one Mn atom on free-standing pristine monolayer GaSe; RPBE on r2SCAN+rVV10 geometries (remark: the same calculation in r2SCAN+rVV10 missed its lab check); E_ads at the most favorable site, referenced to the isolated atom, positive for binding 1.34 eV; transition-state energy for penetration relative to the free atom -0.01 eV
NH2/NH-terminated amorphous Si3N4 (4.3 NH2/nm², 4.3 NH/nm²), reaction N-H* + MoCl5 → N-MoCl4* + HCl at a full inhibitor layer of butylamine (bound by BuNH2 → C4H11N*; 1.7 per nm²), less one molecule per cell,, 1.16 nm² cell; r2SCAN+rVV10 (remark: an unconfirmed saddle; one patch of a glass that a learned potential made; the slab has a lower form); atoms-in-molecules (AIM) charge of the reacting H atom at the transition state 0.49 e; atoms-in-molecules (AIM) charge of the reacting Mo atom at the transition state 2.17 e; atoms-in-molecules (AIM) charge of the reacting Cl atom at the transition state -0.55 e
EtSH adsorbed on bare α-Al2O3(0001), coverage 0.73 per nm², intact; r2SCAN+rVV10; shortest S-Al bond length between adsorbate and surface 2.42 Å; largest adsorption-induced change in S-C bond length 0.020 Å
gas-phase dissociation Ta(NtBu)F3⁻ → Ta(NtBu)F2⁻ + F; ωB97M-V//ωB97X-D3(BJ) (remark: not checked against measurements); dissociation energy D_0 5.71 eV
Cd-doped layered hexagonal ZnO (25% of cation sites, layers held flat), stress-free, one quasi-random Zn36Cd12O48 cell; DFT (LDA) (remark: not checked against measurements); energy difference from the wurtzite phase, E − E_wurtzite 108.9 meV per formula unit
Ga2O3 in the amorphous state, Ga atom (with a share of the trapped electrons; neighbours O at 1.88, 1.88 and 1.94 Å; nearest metal Ga at 2.46 Å; 1.31 Å from the defect) at an O vacancy holding one H (charge -1; as H on metal; the missing O was bonded to 3 Ga; nearest metals Ga at 1.3 Å, Ga at 1.8 Å, Ga at 2.5 Å, Ga at 3.0 Å and Ga at 3.1 Å); HSE06 ΔSCF on r2SCAN geometries (remark: not checked against measurements; a learned potential made the glass; metals trap two of the electrons, and in HSE06 such forms are almost never as stable as charge +1; without the cell's charged background, about 0.2 eV higher per unit of positive charge); Ga 2p XPS binding energy shift vs. the mean over Ga atoms in the defect-free film -0.16 eV
Mo(NH3)I(ad) → Mo(NH2)I(ad) + H(ad) on β-Mo2N(001) (Mo/N-terminated); rev-vdW-DF2 (remark: this method puts whole depositions too far uphill; the program warned about an electronic state); reaction energy with each species adsorbed separately -0.93 eV
the gas-phase reaction HfH → Hf + H; r2SCAN-D4//PBE0-D3(BJ) (remark: not checked against measurements; spin-orbit coupling is treated only roughly); BDE at 298 K 250.5 kJ/mol
amorphous 1:3:6 indium-gallium-zinc oxide, Zn atom (bonded to 3 O and 1 H; to 4 O without the defect; 1.74 Å from the defect) at an O vacancy holding one H (charge +1; as H on metal; the missing O was bonded to 1 Ga and 3 Zn; nearest metals Zn at 1.8 Å, Zn at 1.9 Å, Zn at 2.3 Å, Ga at 2.8 Å and Zn at 3.3 Å); LAK on r2SCAN geometries (remark: such values missed their lab check; a learned potential made the glass); QCC C_Q for Zn-67 -15.3 MHz
Ir lattice-matched in-plane to an Fe(100) substrate; r2SCAN+rVV10 (remark: this method missed its lab check on wetting); energy per atom to add ML 1, referenced to strain-free bulk metal (negative if wetting) -0.01 eV; layer-resolved formation energy per atom, ML 2, relative to unstrained bulk metal 0.55 eV; layer-resolved formation energy per atom, ML 3, relative to unstrained bulk metal 0.02 eV; Δγ for the first monolayer, bulk-metal reference -0.02 J/m2; energy released per atom on forming the first monolayer from free gas-phase atoms (positive if exothermic) 7.59 eV; overlayer-to-subsurface energy difference per atom, E_sub − E_surf, for the first ML capped by one substrate layer -0.24 eV
bare Cu(111), C atom (bonded to 3 H and N; one of 2 alike) of intact adsorbed HNMe2, coverage 1.14 per nm²; PBEsol ΔSCF on r2SCAN+rVV10 geometries (remark: its lab check passed, but had no case like this); E_B(C 1s) (E_F = 0, calibrated to one experimental line) 285.70 eV
reaction NbI5(g) + 2 SiHCl3(g) + 9/2 H2(g) → NbSi2(s) + 6 HCl(g) + 5 HI(g); optB88-vdW//rev-vdW-DF2 (remark: this method missed its lab check, putting depositions too far uphill); ΔE_elec of reaction 6.99 eV; Gibbs reaction energy at 200 °C, all gases at 1 bar each 4.42 eV; Gibbs reaction energy at 300 °C, all gases at 1 bar each 3.92 eV; Gibbs reaction energy at 400 °C, all gases at 1 bar each 3.43 eV
Ta at the (11-23)[1-100] symmetric tilt grain boundary in hcp Ru, substituting for Ru, 1.21 solute atoms per nm²; r2SCAN + Landauer transport (remark: this method missed its lab check on pure metals' clean boundaries; may not be converged); change in specific resistance relative to the clean grain boundary 0.006 fΩ m²; area-normalized resistance 0.655 fΩ m²; mean electron reflection probability 53.3 %; Landauer conductance per unit cross-sectional area 0.8136 ×10¹⁵ S/m²
gas-phase dissociation SnMeF → SnMe + F; ωB97M-V//ωB97X-D3(BJ) (remark: not checked against measurements); bond dissociation energy at 0 K 5.08 eV
amorphous indium gallium zinc oxide (In:Ga:Zn = 1:3:2 in atomic ratio) with interstitial hydrogen, mean over sites; DD-PBE0 (remark: a learned potential made the glass; not checked against measurements); (+1/-1) transition level below the conduction band minimum (only hydride configurations counted for charge -1) -0.12 eV
amorphous HfO2 film on amorphous Al2O3, Hf atom (bonded to 6 O at 2.08 to 2.76 Å and 1 Al at 3.09 Å; 2.1 Å from the defect's centre; 0.4 Å into the amorphous HfO2 from the interface) at an O vacancy (charge -2; 0.5 Å into the amorphous Al2O3 from the interface) in a stack; PBEsol ΔSCF on HSE06 geometries (remark: atoms' shifts narrowly missed their lab check; one small model of the interface; the frozen core made Hf's shifts 21% too large in test molecules); Hf 4f CLS vs. the same atom with the defect absent -1.64 eV; initial-state term of ΔE_B(Hf 4f) relative to the same atom in the defect-free model -0.96 eV; core-hole screening contribution to the Hf 4f shift with respect to the same atom in the absence of the defect -0.68 eV
low-density a-InGaZnO4 (ρ = 5.24 g/cm³), O atom (bonded to 1 In, 1 Ga and 2 Zn; to 2 In and 2 Zn without the defect; 2.39 Å from the defect) at an O vacancy (charge 0; the missing O was bonded to 2 Ga and 1 Zn; nearest metals Zn at 1.5 Å, Ga at 1.5 Å, Ga at 2.6 Å, In at 3.3 Å and In at 3.8 Å); HSE06 on r2SCAN geometries (remark: such values missed their lab check; a learned potential made the glass; includes a lasting rearrangement of the glass; the sign means little, as η is near 1); oxygen-17 quadrupolar coupling C_Q 2.29 MHz
single Mo adatom on the W_0.75Pd_0.25 top layer of W(110); RPBE (remark: not checked against measurements; the added element's arrangement is assumed); hopping barrier along the easiest diffusion direction 1.344 eV; adatom–substrate atom exchange barrier 0.891 eV
Ga-Zn-O in the amorphous phase (Ga:Zn at. ratio 2:1), O atom (neighbours Zn at 1.86 Å (which has 3 O), Zn at 1.90 Å (4 O), Zn at 1.91 Å (4 O); 2.55 Å from the defect) at interstitial H (charge 0; as H on metal; nearest metals Zn at 1.7 Å, Zn at 2.8 Å, Ga at 3.2 Å, Ga at 3.3 Å and Ga at 3.4 Å); HSE06 on r2SCAN geometries (remark: a learned potential made the glass; this form is never the stable one in HSE06); ¹⁷O isotropic hfcc -24.0 MHz; principal value of A(¹⁷O) with the smallest magnitude 10.0 MHz; ¹⁷O hyperfine tensor eigenvalue of second-largest magnitude 10.0 MHz; ¹⁷O hyperfine coupling A_zz (largest-magnitude principal value) -91.0 MHz
Hf5Sn4 in P6_3/mcm, hexagonal, r2SCAN structure; r2SCAN + Boltzmann transport with a constant mean free path (remark: this method missed its lab check; the bands' parts of the mean Hall coefficient nearly cancel, so unequal scattering could change even its sign; so anisotropic that a polycrystal's value can lie far from the mean); apparent carrier concentration from the magnitude of the mean Hall coefficient at 295 K 1.86 ×10²² cm⁻³; Hall mobility per nanometre of carrier mean free path (T = 295 K) 1.47 cm²/Vs
free-standing (-111) slab of monoclinic (P21/c) Hf0.5Zr0.5O2 with 5 cation layers, Hf and Zr in alternate planes, at -1.5% biaxial strain, bare; one-shot HSE06 on r2SCAN+rVV10 orbitals and geometries (remark: this method missed its lab check; the k-mesh can miss a band edge); ionization energy (IE) from the bulk VBM to the higher of the two faces' vacuum levels 8.13 eV; ionization energy from the bulk VBM at the surface with the lower vacuum level 8.09 eV
low-cristobalite SiO2(101) with 4.9 single silanol groups per square nanometre, reaction O-MoOCl3* + H2S → O-MoOCl2(SH)* + HCl (co-reactant's ligand exchange; following O-H* + MoOCl4 → O-MoOCl3* + HCl; the grafted Mo is bonded to one O of the surface), 1.63 nm² cell; transition-state theory on r2SCAN+rVV10 (remark: this method missed its lab check on barriers; the products lie above the transition state); common logarithm of the rate constant in s⁻¹ for the adsorbed reactant to cross the barrier at 300 °C 8.1; common logarithm of the rate constant in s⁻¹ for the adsorbed reactant to cross the barrier at 400 °C 8.7
SiH3(NMe2) adsorbed on fluorinated bixbyite Y2O3(111), with 3.1 bridging F per nm², coverage 0.52 per nm², intact; r2SCAN+rVV10; shortest N-Y bond length between adsorbate and surface 2.64 Å; shortest H-Y bond length between adsorbate and surface 2.26 Å; shortest Si-O bond length between adsorbate and surface 1.70 Å; largest adsorption-induced change in Si-H bond length 0.112 Å; largest adsorption-induced change in Si-N bond length 0.097 Å; largest adsorption-induced change in C-N bond length 0.021 Å
the aqueous conversion of [TiO(C3H2O4)(H2O)3] (octahedral, singlet, ligand bound by 2 carboxyl O) to [Ti(C3H2O4)(OH)2(H2O)2] (octahedral, singlet, ligand bound by 2 carboxyl O), balanced by liquid water; ligand, in any protonation state: malonate; ωB97M-V/SMD//B3LYP-D4 with 12 explicit outer waters and a learned potential's vibrations (remark: not checked against measurements; unsure by about 10 kJ/mol); ΔG⦵ at 25 °C 1.0 kJ/mol